First-principles data

With PBEsol, we obtain for a P adatom on W(100) (remark: not checked against measurements) an adsorption energy from the free atom (negative if bound) of -7.359 eV.

With PBEsol, we obtain for isolated Mo_ad on Pt(111) (biaxial tension, ε = 1.5%) (remark: the same calculation in r2SCAN+rVV10 missed its lab check on metal adatoms) an adsorption energy from the free atom (negative if bound) of -5.811 eV.

With RPBE, we obtain for a single Co adatom on Rh(111) under 1.5% of biaxial compression (remark: the same calculation in r2SCAN+rVV10 missed its lab check on metal adatoms) an adsorption energy from the free atom (negative if bound) of -3.144 eV.

With rev-vdW-DF2, we obtain for a single Pb adatom on a MoTe$_{2}$ monolayer (remark: the same calculation in r2SCAN+rVV10 missed its lab check on metal adatoms) an adsorption energy from the free atom (negative if bound) of -1.142 eV.

With RPBE, we obtain for a single Na adatom on Ni(111) (remark: the same calculation in r2SCAN+rVV10 missed its lab check on metal adatoms) an adsorption energy from the free atom (negative if bound) of -2.023 eV.

Calculations on the Mo monomer on Al(111) with a quarter of the first-layer atoms replaced by Mg with r2SCAN+rVV10 (remark: this method missed its lab check on metal adatoms; the adatom is metastable, as it's lower once it enters or rearranges the surface; functionals disagree on its spin; the added element's arrangement is assumed) yield an adsorption energy from the free atom (negative if bound) of -2.912 eV.

With r2SCAN+rVV10, we obtain for a single Ni adatom on monolayer h-BN (remark: this method missed its lab check on metal adatoms) an adsorption energy from the free atom (negative if bound) of -0.656 eV.

With PBEsol, we obtain for Au/Ru(0001) (single adatom, 1.5% biaxial compression) (remark: the same calculation in r2SCAN+rVV10 missed its lab check on metal adatoms) an adsorption energy from the free atom (negative if bound) of -3.629 eV.

Calculations on isolated Al_ad on Au(111) (biaxial tension, ε = 1.5%) with r2SCAN+rVV10 (remark: this method missed its lab check on metal adatoms; the adatom is metastable, as it's lower once it enters or rearranges the surface) yield an adsorption energy from the free atom (negative if bound) of -3.691 eV.

Calculations on a Ge adatom on Os(0001) with RPBE (remark: not checked against measurements) yield an adsorption energy from the free atom (negative if bound) of -4.446 eV.

With RPBE, we obtain for a single O adatom on bare NiSi(010), in the setting Pnma, whose b is the shortest axis (remark: not checked against measurements; probably depends on the cell's size; the thin slab distorts; the surface is metastable, as it has a lower form) an adsorption energy from the free atom (negative if bound) of -5.964 eV.

With r2SCAN+rVV10, we obtain for a single Nb adatom on Mg(0001) (remark: this method missed its lab check on metal adatoms) an adsorption energy from the free atom (negative if bound) of -2.622 eV.

With RPBE, we obtain for a single Co adatom on two layers of pseudomorphic Ni on Cu(111) (remark: the same calculation in r2SCAN+rVV10 missed its lab check on metal adatoms; the added element's arrangement is assumed) an adsorption energy from the free atom (negative if bound) of -3.204 eV.

Calculations on an Ir adatom on Nb(100) with PBEsol (remark: the same calculation in r2SCAN+rVV10 missed its lab check on metal adatoms) yield an adsorption energy from the free atom (negative if bound) of -9.438 eV.

With RPBE, we obtain for an isolated Sb adatom on clean β-Mo$_{2}$N(001) (remark: not checked against measurements) an adsorption energy from the free atom (negative if bound) of -3.822 eV.

Calculations on a single Mn adatom on bare cubic TaN(100), distorted with r2SCAN+rVV10 (remark: this method missed its lab check on metal adatoms; the slab's magnetism may be an artefact; a soft, vacancy-free slab, unlike the real crystal) yield an adsorption energy from the free atom (negative if bound) of -2.190 eV.

Calculations on a single Au adatom on bare InP(110) with HSE06+D3(BJ)//r2SCAN+rVV10 (remark: the same calculation in r2SCAN+rVV10 missed its lab check on metal adatoms) yield an adsorption energy from the free atom (negative if bound) of -2.362 eV.

With r2SCAN+rVV10, we obtain for isolated Au_ad on Ta(110) (biaxial tension, ε = 3%) (remark: this method missed its lab check on metal adatoms; the program warned about an electronic state) an adsorption energy from the free atom (negative if bound) of -4.763 eV.

With PBEsol, we obtain for P/1T-PtSe$_{2}$ monolayer (single adatom) (remark: not checked against measurements; the adatom is metastable, as it's lower once it enters or rearranges the surface) an adsorption energy from the free atom (negative if bound) of -2.330 eV.

Calculations on S/1T-PtS$_{2}$ monolayer (single adatom) with rev-vdW-DF2 (remark: not checked against measurements) yield an adsorption energy from the free atom (negative if bound) of -2.457 eV.

With rev-vdW-DF2, we obtain for Hf/1T-ZrS$_{2}$ monolayer (single adatom) (remark: the same calculation in r2SCAN+rVV10 missed its lab check on metal adatoms) an adsorption energy from the free atom (negative if bound) of -5.641 eV.

Calculations on a single Nb adatom on bare GaN(10-10) with r2SCAN+rVV10 (remark: this method missed its lab check on metal adatoms; the adatom is metastable, as it's lower once it enters or rearranges the surface) yield an adsorption energy from the free atom (negative if bound) of -4.758 eV.

With PBEsol, we obtain for an isolated Sb adatom on F-passivated Si(111) with one F per top-layer Si atom (remark: not checked against measurements; the adatom is metastable, as it's lower once it enters or rearranges the surface; an idealized termination) an adsorption energy from the free atom (negative if bound) of -0.038 eV.

Calculations on an Y adatom on Pd(100) with PBEsol (remark: the same calculation in r2SCAN+rVV10 missed its lab check on metal adatoms) yield an adsorption energy from the free atom (negative if bound) of -7.540 eV.